Computed values

[r2SCAN] HfPt7Si2 in I4/mmm (remark: metallic, and in good metals electrons carry most of the heat): Pugh's ratio B/G = 2.62, longitudinal sound velocity v_L = 4.61 km/s, shear-wave speed c_s = 2.32 km/s, v_m = 2.60 km/s, θ_D = 309 K, minimum lattice thermal conductivity = 0.82 W/(m K)
[r2SCAN] Sr5Ga2Sn in I4/mcm: density of states at the Fermi energy including spin-orbit interaction = 0.53 per eV per atom
[r2SCAN] Ca3Au4Al2 in C2/m: shear modulus = 23.4 GPa, E = 62.8 GPa, Poisson coefficient = 0.34, ρ_calc = 8.02 g/cm3, modulus of hydrostatic compression = 64.1 GPa, universal anisotropy index A^U = 0.76
[r²SCAN+U] CoTcF6 in R-3: Tc NQCC (absolute value) = 1.06 MHz, highest NQR transition frequency for Tc = 0.176 MHz, principal component of the electric field gradient at the fluorine site = 12.9 ×10²¹ V/m², asymmetry parameter η of the F EFG tensor = 0.20
[r2SCAN] CaYPt2 in Amm2: Ca 3d partial density of states at the Fermi level per eV per Ca atom = 0.23, Y 4d partial density of states at the Fermi level per eV per Y atom = 0.57, Pt 5d partial density of states at the Fermi level per eV per Pt atom = 0.11
[r2SCAN] calcium vanadate fluoride in P63/m: calculated minimum vertical gap between the valence and conduction bands = 4.33 eV
[r2SCAN] Pd6InO8 in Fm-3m: average Bader volume of Pd = 19.7 Å³, average Bader volume of In = 11.4 Å³, average Bader volume of O = 10.3 Å³
[r2SCAN] K2MgPb in Cmcm: principal component of the electric field gradient at the potassium site = -1.03 ×10²¹ V/m², asymmetry parameter η of the K EFG tensor = 0.51, K NQCC (absolute value) = 1.50 MHz, highest NQR transition frequency for K = 0.784 MHz, principal component of the electric field gradient at the magnesium site = -3.67 ×10²¹ V/m², asymmetry parameter η of the Mg EFG tensor = 0.08
[r2SCAN] NaCa2EuF8 in I4/mmm: principal component of the electric field gradient at the sodium site = 0.029 ×10²¹ V/m², asymmetry parameter η of the Na EFG tensor = 0.00, Na NQCC (absolute value) = 0.073 MHz, highest NQR transition frequency for Na = 0.037 MHz, principal component of the electric field gradient at the calcium site = 0.118 ×10²¹ V/m², asymmetry parameter η of the Ca EFG tensor = 0.00
[HSE06] Cu2C2N3H2Br2 in C2/c: calculated minimum vertical gap between the valence and conduction bands = 1.71 eV
[r²SCAN+rVV10] Rb2ThI4Cl2 in C2/m: energy above hull (E_hull) = 24 meV atom⁻¹, atomization energy per atom = 3.70 eV/atom, ρ_calc = 4.50 g/cm3, E_form (SOC) = -1.868 eV/atom
[HSE06] YAuS2 in Pnma: calculated minimum vertical gap between the valence and conduction bands = 3.04 eV, calculated band-gap energy (incl. SOC) = 2.97 eV, calculated minimum direct band gap with spin-orbit coupling = 2.97 eV
[r²SCAN+rVV10] C8H8CdN4S2 in C2/c: elastic constant C46 = 2.1 GPa
[r2SCAN] Li4U3NpS8 in R-3m, 237Np Mössbauer effect: isomer shift at Np nuclei (NpAl2 standard) = 19 mm/s
[r²SCAN+rVV10] CsPbYBr6 in P312: principal component of the electric field gradient at the yttrium site = -1.07 ×10²¹ V/m², asymmetry parameter η of the Y EFG tensor = 0.00, principal component of the electric field gradient at the bromine site = -9.41 ×10²¹ V/m², asymmetry parameter η of the Br EFG tensor = 0.52, Br NQCC (absolute value) = 70.2 MHz, highest NQR transition frequency for Br = 36.6 MHz
[r²SCAN shifted to the HSE06 gap] La2PN in P2/c: calculated absorption onset energy minus bandgap = 0.05 eV, direct absorption onset at α = 10 μm⁻¹ = 1.73 eV, linear absorption coefficient (direct transitions, 589 nm) = 19 per μm, maximum theoretical PV efficiency for a 0.5-micrometer-thick absorber (direct absorption only) = 26.5 %